Computed values

- Na2Hf2O5 (C2/m, no. 12): DFT (PBEsol) (remark: without LO-TO splitting) highest optical phonon frequency at Γ 805 1/cm
- TiZrTaS6 (P3m1, no. 156): r²SCAN+D3(BJ) ΔHf -1.54 eV/atom
- Nb7Pt (I4/mmm, no. 139), with the lattice vectors of V7Pt: DFT (r2SCAN) average nearest-neighbor distance 2.579 Å, average distance from the Nb site to its first coordination shell 2.725 Å
- Mg3Zn3HfO8 (C2/m): DFT (r2SCAN) volume 10.6 Å³ per atom
- BGa3P3Sb (P3m1): DFT (PBEsol) (remark: without LO-TO splitting) highest optical phonon frequency at Γ 666 1/cm
- WMoC (P-3m1, no. 164): DFT (PBEsol) ρλ figure of merit for basal-plane transport 8.929 10⁻¹⁶ Ω m², ρλ along the c-axis 9.039 10⁻¹⁶ Ω m², polycrystalline Poisson's ratio ν (Hill average) 0.280, longitudinal sound speed in the polycrystalline material 6.308 km s⁻¹, transverse elastic wave velocity in the polycrystal 3.488 km s⁻¹, elastic Debye temperature θD 501.0 K
- WTi5N3 (P3m1, no. 156): vdW-DF2 electronic DOS in a window of about ±0.2 eV centered on the Fermi energy 0.870 states/eV per atom
- V2BC (Amm2, no. 38): rVV10 volume 8.8 Å³ per atom